We ran r2SCAN+rVV10 on BaPrCuTe₃ (Cmcm) and found that its mean Bader atomic volume of barium is 28.5 Å³, its mean Bader atomic volume of praseodymium is 21.4 Å³, its mean Bader atomic volume of copper is 16.9 Å³ and its mean Bader atomic volume of tellurium is 42.8 Å³. When SrRhCu (Imma) is calculated with r2SCAN meta-GGA, the mean Bader atomic volume of strontium is 17.0 Å³, the mean Bader atomic volume of rhodium is 22.0 Å³ and the mean Bader atomic volume of copper is 16.4 Å³. We ran r2SCAN meta-GGA on CaNiCuAs₂ (I4̄m2) and found that its mean Bader atomic volume of calcium is 13.4 Å³, its mean Bader atomic volume of nickel is 14.0 Å³, its mean Bader atomic volume of copper is 13.3 Å³ and its mean Bader atomic volume of arsenic is 21.8 Å³. We ran r2SCAN meta-GGA on Ba₄IrO₆ (R3̄c) and found that its mean Bader atomic volume of barium is 23.7 Å³, its mean Bader atomic volume of iridium is 12.3 Å³ and its mean Bader atomic volume of oxygen is 14.1 Å³. When CaCuF₄ (I4/mcm) is calculated with r2SCAN meta-GGA, the mean Bader atomic volume of calcium is 11.2 Å³, the mean Bader atomic volume of copper is 10.1 Å³ and the mean Bader atomic volume of fluorine is 13.3 Å³. When Ba₂Ni₂Sb₂N (C2/m) is calculated with r2SCAN meta-GGA, the mean Bader atomic volume of barium is 27.5 Å³, the mean Bader atomic volume of nickel is 15.9 Å³, the mean Bader atomic volume of antimony is 34.0 Å³ and the mean Bader atomic volume of nitrogen is 14.1 Å³. When Sr₆Sn₅N₂ (Pmmn) is calculated with r2SCAN meta-GGA, the mean Bader atomic volume of strontium is 21.6 Å³, the mean Bader atomic volume of tin is 42.5 Å³ and the mean Bader atomic volume of nitrogen is 22.5 Å³. When Zr₂Rh₂Au (P4/mbm) is calculated with r2SCAN meta-GGA, the mean Bader atomic volume of zirconium is 13.2 Å³, the mean Bader atomic volume of rhodium is 20.0 Å³ and the mean Bader atomic volume of gold is 23.2 Å³. We ran r2SCAN meta-GGA on MnPd₁₂Au₃ (P4/mmm) and found that its mean Bader atomic volume of manganese is 10.8 Å³, its mean Bader atomic volume of palladium is 15.3 Å³ and its mean Bader atomic volume of gold is 17.2 Å³. When Sc₃ZrCo₄ (P4/mmm) is calculated with r2SCAN meta-GGA, the mean Bader atomic volume of scandium is 10.7 Å³, the mean Bader atomic volume of zirconium is 14.4 Å³ and the mean Bader atomic volume of cobalt is 19.8 Å³. We ran r2SCAN meta-GGA on La₈IrAg₂ (C2/m) and found that its mean Bader atomic volume of lanthanum is 29.4 Å³, its mean Bader atomic volume of iridium is 36.2 Å³ and its mean Bader atomic volume of silver is 34.7 Å³. We ran r2SCAN meta-GGA on Mg2ScO2(PO4) (C2/c) and found that its mean Bader atomic volume of magnesium is 5.1 Å³, its mean Bader atomic volume of scandium is 8.8 Å³, its mean Bader atomic volume of phosphorus is 2.7 Å³ and its mean Bader atomic volume of oxygen is 15.4 Å³.